Computed values

formula & space group & system & method & remark & substitution energy E_sub [eV] \\
\hline
inverse spinel Mg2SnO4 & Imma & Ga substituting for Sn, 1 in 4 & PET-OMat-S (machine-learned potential) & - & 1.41 \\
monoclinic HfO₂ & - & Zr replacing Hf, 1 in 8 & PBE & doubtful & 0.12 \\
In₄Al₄P₄Sb₃As & R3m, rhombohedral & Mg replacing In (next to 3 P and 1 Sb), 1 in 8 & PET-OMat-S (machine-learned potential) & - & -0.23 \\
defect chalcopyrite ZnGa2S4 & I-4 & Al substituting for Zn, 1 in 5 & LDA & doubtful: it includes the strain energy of another functional's geometry & 0.83 \\
magnesium zinc oxide Mg₂Zn₃O₅ & R3̄m, rhombohedral & Cu replacing Zn (site 2 of 2), 1 in 12 & PET-OMat-S (machine-learned potential) & - & 1.91 \\
niobium tungsten sulfide NbWS₄ & P6̄m2, hexagonal & Bi replacing Nb, 1 in 4 & rVV10 & - & 5.03 \\
MgZnO2 & Pmc21 & Ag substituting for Mg, 1 in 8 & PBEsol & - & 6.42 \\
CuPt-ordered InGaSb₂ & - & Hg replacing In, 1 in 7 & PBE & - & 0.67 \\
BiSbSeTe2 & Cm & As substituting for Se (3-fold site), 1 in 6 & MACE-MPA-0+D3(BJ) (machine-learned potential) & - & 0.75 \\
cuprite-type Ag₂O & - & F replacing O, 1 in 8 & PBE+D3 & doubtful: it includes the strain energy of another functional's geometry & -0.44 \\
Ta₂AsP & Imm2, orthorhombic & Si replacing P, 1 in 9 & r2SCAN & doubtful: it includes the strain energy of another functional's geometry & 1.51 \\
cubic Laves phase Be₂Cu & - & Zn replacing Cu, 1 in 8 & r2SCAN & doubtful: it includes the strain energy of another functional's geometry & 0.20 \\